DFT results

Q: What does PBE give for the (11-20) surface of hcp Os (slab thickness = 12.4 Å)?
A: The work function Φ is 4.78 eV.
In the lab, Os (P63/mmc) shows a work function of 5.93 eV (Richardson value, thermionic emission).